Relaxed structures from a DFT study of Mg in place of Ga paired with Hf in place of Ga at the 180° domain wall on (21-30) in wurtzite GaN

They can include metastable forms and reference structures, such as a clean host or a free molecule. Learned potentials proposed many of the starting structures, and made any amorphous part.

The defect with the wall at one place (Ga106HfMgN108), relaxed in r2SCAN+rVV10:
216
Lattice="10.3488 0 0 0 8.4054 0 -0.0001 2.9988 28.1843" pbc="T T T"
N 2.788 0.243 0.393
N 7.96 0.244 0.394
Ga 4.762 0.26 0.396
Ga 9.935 0.26 0.397
N 0.199 2.029 0.744
Ga 2.174 2.011 0.741
N 5.372 2.03 0.744
Ga 7.348 2.012 0.741
N 2.781 5.657 1.442
Ga 4.76 5.661 1.448
N 7.954 5.657 1.442
Ga 9.934 5.661 1.447
Ga 2.151 7.442 1.741
Ga 7.324 7.442 1.742
N 0.212 7.45 1.757
N 5.386 7.451 1.76
Ga 4.735 2.65 2.443
Ga 9.909 2.649 2.442
N 2.794 2.651 2.454
N 7.968 2.651 2.455
N 0.207 4.44 2.798
Ga 2.15 4.446 2.786
N 5.381 4.441 2.802
Ga 7.324 4.447 2.787
N 2.788 8.053 3.484
Ga 4.734 8.056 3.487
N 7.961 8.053 3.486
Ga 9.907 8.056 3.481
N 0.2 1.447 3.832
Ga 2.148 1.444 3.83
N 5.374 1.448 3.836
Ga 7.322 1.444 3.832
N 2.786 5.047 4.527
Ga 4.732 5.048 4.527
N 7.96 5.047 4.528
Ga 9.907 5.046 4.521
N 0.2 6.847 4.857
Ga 2.149 6.849 4.859
N 5.373 6.848 4.869
Ga 7.321 6.849 4.861
N 2.785 2.047 5.565
Ga 4.733 2.047 5.562
N 7.959 2.047 5.567
Ga 9.907 2.046 5.556
N 0.198 3.845 5.904
Ga 2.146 3.847 5.904
N 5.371 3.847 5.913
Ga 7.319 3.847 5.906
N 2.784 7.451 6.596
Ga 4.732 7.451 6.596
N 7.956 7.45 6.599
Ga 9.904 7.452 6.575
N 0.196 0.84 6.94
Ga 2.146 0.844 6.942
Ga 7.316 0.845 6.945
N 5.369 0.845 6.951
N 2.781 4.449 7.642
Ga 4.729 4.448 7.64
N 7.956 4.448 7.643
Ga 9.903 4.445 7.626
N 0.195 6.249 7.955
N 5.368 6.25 7.985
Ga 7.314 6.249 7.977
Ga 2.145 6.251 7.973
N 2.78 1.444 8.678
Ga 4.729 1.446 8.679
N 7.955 1.443 8.682
Ga 9.902 1.438 8.663
N 0.195 3.234 9.002
Ga 2.144 3.244 9.019
N 5.366 3.247 9.027
Ga 7.312 3.244 9.02
N 7.949 6.849 9.718
N 2.782 6.86 9.704
Ga 4.729 6.859 9.711
Ga 9.896 6.864 9.657
N 0.188 8.65 10.065
Ga 2.142 8.656 10.066
N 5.367 8.654 10.07
Ga 7.312 8.654 10.069
Ga 9.898 3.819 10.72
N 2.781 3.841 10.754
Ga 4.728 3.839 10.762
N 7.95 3.85 10.757
N 0.219 5.628 10.999
Ga 2.183 5.645 11.076
Ga 7.277 5.642 11.087
N 5.341 5.651 11.104
N 7.95 9.249 11.806
N 2.782 9.264 11.793
Ga 4.73 9.259 11.805
Ga 9.899 9.293 11.79
N 0.188 2.665 12.131
N 5.368 2.652 12.149
Ga 2.138 2.656 12.152
Ga 7.311 2.653 12.154
N 7.883 6.242 12.846
N 2.747 6.259 12.834
Hf 9.93 6.263 12.837
Ga 4.717 6.255 12.851
Ga 2.185 8.091 13.209
N 5.344 8.058 13.198
Ga 7.279 8.075 13.21
N 0.226 8.158 13.217
N 2.791 3.236 13.879
Ga 4.728 3.238 13.9
N 7.954 3.249 13.88
Ga 9.899 3.222 13.904
N 0.251 4.981 14.197
N 5.334 5.045 14.228
Ga 2.177 5.027 14.26
Ga 7.274 5.026 14.296
N 7.96 8.645 14.93
N 2.803 8.663 14.937
Ga 4.734 8.668 14.967
Ga 9.903 8.699 15.016
Ga 2.157 2.041 15.262
N 5.364 2.048 15.254
Ga 7.34 2.034 15.26
N 0.181 2.071 15.272
N 7.888 5.638 15.966
N 2.771 5.67 15.959
Ga 4.756 5.688 15.97
Mg 9.977 5.659 16.018
Ga 7.35 7.408 16.311
N 0.214 7.532 16.322
Ga 2.151 7.452 16.308
N 5.36 7.461 16.308
N 2.24 2.637 17.098
N 7.408 2.635 17.095
Ga 0.258 2.657 17.144
Ga 5.439 2.667 17.109
N 4.812 4.434 17.446
Ga 8.048 4.412 17.448
Ga 2.836 4.415 17.456
N 9.984 4.37 17.54
N 7.415 8.051 18.144
Ga 0.27 8.059 18.164
N 2.261 8.051 18.157
Ga 5.438 8.063 18.158
Ga 2.874 9.838 18.46
Ga 8.05 9.837 18.455
N 9.985 9.834 18.494
N 4.814 9.855 18.465
Ga 0.279 5.029 19.183
N 2.229 5.048 19.171
Ga 5.464 5.048 19.153
N 7.399 5.045 19.164
Ga 2.875 6.842 19.505
N 4.819 6.841 19.509
Ga 8.05 6.84 19.496
N 9.992 6.834 19.52
N 2.233 10.45 20.199
N 7.408 10.448 20.196
Ga 0.283 10.453 20.215
Ga 5.464 10.454 20.201
Ga 2.873 3.841 20.547
N 4.821 3.846 20.543
Ga 8.05 3.842 20.543
N 9.994 3.838 20.586
Ga 0.286 7.443 21.243
N 2.235 7.444 21.243
Ga 5.464 7.445 21.238
N 7.41 7.444 21.237
Ga 2.87 9.246 21.578
N 4.821 9.246 21.581
Ga 8.047 9.245 21.577
N 9.996 9.242 21.594
Ga 0.286 4.442 22.294
N 2.236 4.445 22.282
Ga 5.46 4.444 22.273
N 7.407 4.444 22.278
Ga 2.874 6.245 22.622
N 4.822 6.244 22.622
Ga 8.048 6.244 22.618
N 9.996 6.244 22.632
Ga 0.284 9.846 23.32
N 2.235 9.848 23.318
Ga 5.459 9.847 23.313
N 7.409 9.847 23.316
Ga 2.876 3.242 23.654
N 4.823 3.243 23.66
Ga 8.05 3.242 23.653
N 9.996 3.24 23.676
Ga 5.462 6.847 24.348
Ga 0.287 6.848 24.354
N 2.235 6.843 24.357
N 7.409 6.843 24.355
Ga 2.876 8.641 24.691
N 4.823 8.644 24.701
Ga 8.05 8.641 24.69
N 9.997 8.644 24.707
Ga 0.287 3.843 25.4
N 2.23 3.849 25.39
Ga 5.462 3.844 25.392
N 7.403 3.849 25.388
Ga 2.877 5.641 25.738
N 4.818 5.639 25.735
Ga 8.051 5.641 25.737
N 9.992 5.639 25.739
N 2.226 9.245 26.429
N 7.4 9.245 26.429
Ga 0.287 9.254 26.439
Ga 5.462 9.254 26.435
Ga 2.854 11.034 26.732
N 4.834 11.039 26.747
Ga 8.028 11.035 26.732
N 10.007 11.038 26.752
Ga 0.266 6.279 27.441
N 2.242 6.261 27.447
Ga 5.44 6.279 27.439
N 7.415 6.261 27.446
Ga 2.853 8.031 27.783
N 4.828 8.048 27.795
Ga 8.027 8.031 27.783
N 10.001 8.047 27.797

The defect with the wall at one place (Ga106HfMgN108), relaxed in r2SCAN+rVV10:
216
Lattice="10.3488 0 0 0 8.4054 0 -0.0001 2.9988 28.1843" pbc="T T T"
N 2.788 0.243 0.394
N 7.961 0.243 0.394
Ga 4.763 0.26 0.397
Ga 9.936 0.26 0.397
N 0.199 2.03 0.743
Ga 2.175 2.011 0.741
N 5.373 2.03 0.744
Ga 7.349 2.012 0.741
N 2.781 5.657 1.442
Ga 4.76 5.661 1.449
N 7.955 5.656 1.442
Ga 9.935 5.661 1.447
Ga 2.151 7.441 1.742
Ga 7.325 7.441 1.742
N 0.213 7.45 1.758
N 5.387 7.451 1.761
Ga 4.735 2.649 2.443
Ga 9.91 2.649 2.441
N 2.794 2.651 2.454
N 7.968 2.651 2.455
N 0.207 4.44 2.799
Ga 2.15 4.446 2.787
N 5.381 4.441 2.803
Ga 7.324 4.446 2.787
N 2.788 8.052 3.485
Ga 4.734 8.055 3.488
N 7.961 8.052 3.486
Ga 9.907 8.055 3.482
N 0.2 1.446 3.832
Ga 2.148 1.443 3.831
N 5.374 1.447 3.836
Ga 7.322 1.443 3.831
N 2.786 5.046 4.528
Ga 4.732 5.047 4.528
N 7.96 5.046 4.528
Ga 9.906 5.046 4.522
N 0.199 6.846 4.858
Ga 2.149 6.848 4.86
N 5.372 6.848 4.87
Ga 7.321 6.848 4.862
N 2.784 2.047 5.565
Ga 4.732 2.046 5.562
N 7.958 2.046 5.566
Ga 9.907 2.045 5.556
N 0.197 3.844 5.905
Ga 2.146 3.846 5.905
N 5.37 3.846 5.914
Ga 7.318 3.846 5.906
N 2.783 7.449 6.597
Ga 4.731 7.45 6.597
N 7.956 7.449 6.6
Ga 9.903 7.45 6.577
N 0.195 0.839 6.94
Ga 2.145 0.843 6.942
Ga 7.316 0.844 6.944
N 5.368 0.844 6.95
N 2.78 4.447 7.643
Ga 4.729 4.447 7.641
N 7.955 4.447 7.643
Ga 9.902 4.444 7.627
N 0.194 6.248 7.957
Ga 2.144 6.249 7.974
N 5.367 6.248 7.987
Ga 7.313 6.247 7.977
N 2.779 1.443 8.678
Ga 4.728 1.445 8.679
N 7.954 1.443 8.681
Ga 9.901 1.438 8.663
N 0.193 3.233 9.005
Ga 2.143 3.242 9.021
N 5.365 3.246 9.029
Ga 7.311 3.243 9.022
N 7.948 6.848 9.718
N 2.781 6.857 9.707
Ga 4.727 6.856 9.713
Ga 9.895 6.862 9.66
N 0.187 8.648 10.063
Ga 2.14 8.654 10.066
N 5.366 8.652 10.068
Ga 7.311 8.653 10.067
Ga 9.897 3.818 10.722
N 2.78 3.839 10.756
Ga 4.727 3.838 10.763
N 7.949 3.849 10.758
N 0.217 5.627 11.005
Ga 2.181 5.643 11.08
Ga 7.277 5.641 11.086
N 5.34 5.65 11.107
N 7.949 9.249 11.801
N 2.781 9.262 11.79
Ga 4.728 9.257 11.802
Ga 9.897 9.292 11.786
N 0.186 2.663 12.134
N 5.367 2.648 12.15
Ga 2.138 2.654 12.157
Ga 7.312 2.651 12.159
N 7.884 6.245 12.844
N 2.742 6.258 12.84
Hf 9.933 6.26 12.847
Ga 4.714 6.251 12.857
Ga 2.184 8.094 13.209
N 5.343 8.058 13.194
Ga 7.278 8.081 13.207
N 0.225 8.16 13.215
N 2.785 3.225 13.884
Ga 4.726 3.236 13.895
N 7.948 3.243 13.884
Ga 9.899 3.22 13.903
N 0.246 4.981 14.214
N 5.323 5.045 14.235
Ga 2.177 5.021 14.263
Ga 7.266 5.027 14.278
N 2.798 8.665 14.934
N 7.955 8.655 14.924
Ga 4.731 8.658 14.96
Ga 9.904 8.691 15.007
Ga 2.138 2.046 15.304
N 5.38 2.047 15.278
Ga 7.319 2.045 15.302
N 0.197 2.07 15.296
N 2.786 5.644 15.987
N 7.893 5.637 15.963
Ga 4.726 5.659 16.009
Mg 9.916 5.641 16.058
Ga 2.15 7.445 16.296
Ga 7.337 7.417 16.289
N 0.209 7.517 16.31
N 5.347 7.45 16.3
N 2.794 2.654 16.994
Ga 4.76 2.679 17.003
N 7.949 2.651 17.003
Ga 9.936 2.681 17.038
Ga 7.341 4.435 17.338
N 0.224 4.383 17.444
Ga 2.156 4.419 17.367
N 5.356 4.447 17.358
N 2.254 8.044 18.146
N 7.408 8.037 18.13
Ga 0.268 8.066 18.147
Ga 5.436 8.064 18.145
Ga 2.853 9.815 18.491
N 4.832 9.837 18.489
Ga 8.02 9.805 18.492
N 9.987 9.822 18.513
Ga 0.278 5.041 19.224
N 7.417 5.048 19.185
N 2.268 5.062 19.205
Ga 5.438 5.057 19.2
Ga 2.883 6.843 19.501
Ga 8.056 6.832 19.487
N 9.993 6.841 19.512
N 4.822 6.851 19.509
N 7.404 10.45 20.204
Ga 0.286 10.454 20.201
N 2.231 10.456 20.202
Ga 5.465 10.452 20.196
Ga 2.879 3.845 20.544
Ga 8.051 3.842 20.537
N 4.822 3.837 20.554
N 9.99 3.833 20.581
N 7.415 7.447 21.232
Ga 0.29 7.451 21.239
N 2.238 7.452 21.241
Ga 5.469 7.453 21.239
Ga 2.874 9.248 21.584
N 4.823 9.25 21.586
Ga 8.053 9.244 21.582
N 10 9.248 21.593
Ga 0.29 4.443 22.294
N 2.238 4.444 22.284
Ga 5.466 4.444 22.281
N 7.411 4.444 22.278
Ga 2.874 6.247 22.617
N 4.825 6.245 22.62
Ga 8.05 6.245 22.614
N 9.999 6.245 22.626
Ga 0.287 9.848 23.32
Ga 5.462 9.848 23.315
N 7.411 9.848 23.317
N 2.237 9.851 23.32
Ga 2.878 3.245 23.657
N 4.825 3.244 23.664
Ga 8.052 3.244 23.653
N 9.998 3.242 23.674
Ga 5.464 6.848 24.347
Ga 0.289 6.849 24.35
N 2.237 6.844 24.355
N 7.411 6.843 24.352
Ga 2.878 8.642 24.692
N 4.825 8.645 24.703
Ga 8.053 8.641 24.691
N 9.999 8.644 24.706
Ga 0.289 3.844 25.399
Ga 5.464 3.844 25.395
N 7.405 3.85 25.389
N 2.232 3.85 25.392
Ga 2.878 5.643 25.737
N 4.819 5.641 25.734
Ga 8.052 5.642 25.735
N 9.994 5.64 25.736
N 2.228 9.246 26.43
N 7.402 9.245 26.429
Ga 0.289 9.254 26.438
Ga 5.464 9.254 26.436
Ga 2.856 11.034 26.733
N 4.835 11.039 26.748
Ga 8.029 11.035 26.732
N 10.008 11.038 26.751
Ga 0.267 6.28 27.439
N 2.243 6.261 27.446
Ga 5.441 6.28 27.439
N 7.417 6.261 27.445
Ga 2.854 8.031 27.784
N 4.829 8.048 27.796
Ga 8.028 8.031 27.783
N 10.003 8.047 27.796
